First-principles data

| Formula | Symmetry | Method | 400–700 nm absorption cross section per volume of a sphere in water in the small-particle limit [μm²/μm³] | 700–1350 nm absorption cross section per volume of a sphere in water in the small-particle limit [μm²/μm³] |
|---|---|---|---|---|
| MgCu4As2 | P42/mnm | r²SCAN | 11 | 4.2 |
| MgFe2Rh4Al | P4/mmm | r²SCAN | 10 | 3.0 |
| ZrRu2Si2 | I4/mmm | r²SCAN | 15 | 6.8 |
| Au4InGaSn2 | Imma | r²SCAN | 6.6 | 1.8 |
| Zr3Pd2Al7 | R-3m | r²SCAN | 12 | 4.3 |
| Sc4Rh2Pd | R-3m | r²SCAN | 20 | 5.7 |
| La3Zn3Ga2 | Cmcm | r²SCAN | 15 | 4.7 |
| La4Bi2AsP | P2/m | r2SCAN+rVV10 | 10 | 5.6 |
| Mg8PtIn2 | Immm | r²SCAN | 9.3 | 4.0 |
| ordered Ta0.5Nb0.5Ir | P4/mmm | r²SCAN | 8.1 | 7.8 |
| Pt3Sn | P63/mmc | r²SCAN | 14 | 4.9 |
| Zr5CoPt2 | Pbam | r²SCAN | 15 | 4.4 |